Simulation summary

We ran r2SCAN+rVV10 on a surface Ta atom (bonded to H and 10 Ta, and to Cl of the adsorbate; 0.1 Å above the adsorbate-free surface's top heavy atom) beside reacted HCl (split into Cl (on Ta) and H (on Ta)) on pristine tantalum (110) substrate (coverage 0.81 per nm²) (remark: other products may be lower) and found that its d_Ta-H is 2.03 Å, its minimum bond distance r_min(Ta–Ta) is 2.81 Å, its longest Ta–Ta bond is 3.30 Å and its Ta–Cl bond length to the adsorbate is 2.70 Å.